{"formula": "Co2Zn2Ge", "sg": "P-3m1", "case": "-2.4% uniaxial strain along [11-20], other dimensions held", "xc": "r²SCAN", "lowest zone-center optical phonon frequency (negative if imaginary) [1/cm]": 118.7}
{"formula": "orthorhombic Ta₂NiIrPt₂Zn₂", "sg": "C222", "case": "+1.6% (001) biaxial strain, out-of-plane dimension fixed", "xc": "GGA-PBEsol", "lowest zone-center optical phonon frequency (negative if imaginary) [1/cm]": 62.55}
{"formula": "cubic Zr₆PtPd", "sg": "Pm-3", "xc": "MACE-MPA-0 (machine-learned potential)", "lowest zone-center optical phonon frequency (negative if imaginary) [1/cm]": 51.56}
{"formula": "K2BaSnI6", "sg": "R3", "case": "+1.6% uniaxial strain along [11-20]", "xc": "MACE-MPA-0 (machine-learned potential)", "lowest zone-center optical phonon frequency (negative if imaginary) [1/cm]": 28.39}
{"formula": "orthorhombic MgHg₄SeTe₄", "sg": "Imm2", "xc": "PET-OMat-S (machine-learned potential)", "lowest zone-center optical phonon frequency (negative if imaginary) [1/cm]": 19.54}
{"formula": "monoclinic KRbLaYTe₄", "sg": "P2/m", "case": "-1.6% equibiaxial strain in (001)", "xc": "HSE", "lowest zone-center optical phonon frequency (negative if imaginary) [1/cm]": 46.83}
{"formula": "ZrAgAl", "sg": "P-6m2", "case": "+1.5% uniaxial strain along [0001], other dimensions held", "xc": "SOGGA", "lowest zone-center optical phonon frequency (negative if imaginary) [1/cm]": 107.5}
{"formula": "Heusler NbNi₂Ga", "xc": "N12", "lowest zone-center optical phonon frequency (negative if imaginary) [1/cm]": 136.6}
{"formula": "orthorhombic In₄GaPAs₄", "sg": "Imm2", "case": "ε = -2.4% along [010], all other strain components zero", "xc": "r²SCAN", "lowest zone-center optical phonon frequency (negative if imaginary) [1/cm]": 44.24}
{"formula": "orthorhombic Mn₂RhB₂", "sg": "Cmmm", "xc": "GGA-PBEsol", "lowest zone-center optical phonon frequency (negative if imaginary) [1/cm]": 137.8}
{"formula": "MoPt2", "sg": "Immm", "xc": "PET-OMat-S (machine-learned potential)", "lowest zone-center optical phonon frequency (negative if imaginary) [1/cm]": 99.72}
{"formula": "tetragonal BeAg₂TiS₄", "sg": "I-42m", "case": "uniaxial [100] strain of -2%", "xc": "PET-OMat-S (machine-learned potential)", "lowest zone-center optical phonon frequency (negative if imaginary) [1/cm]": 49.55}
{"formula": "tetragonal BaCuAlSi₂", "sg": "I-4m2", "case": "ε = +1.6% along [001], all other strain components zero", "xc": "GGA-PBEsol", "lowest zone-center optical phonon frequency (negative if imaginary) [1/cm]": 38.33}
{"formula": "trigonal Nb₃Co₂Cu", "sg": "P-3m1", "case": "uniaxial [11-20] strain of -2%", "xc": "r²SCAN", "lowest zone-center optical phonon frequency (negative if imaginary) [1/cm]": 111.0}
{"formula": "MgZrZn", "sg": "P4/nmm", "case": "+3.6% biaxial strain in the (001) plane", "xc": "GGA-PBEsol", "lowest zone-center optical phonon frequency (negative if imaginary) [1/cm]": 72.77}
{"formula": "rhombohedral Cd₄BeTe₅", "sg": "R3m", "xc": "GGA-PBEsol", "lowest zone-center optical phonon frequency (negative if imaginary) [1/cm]": 21.63}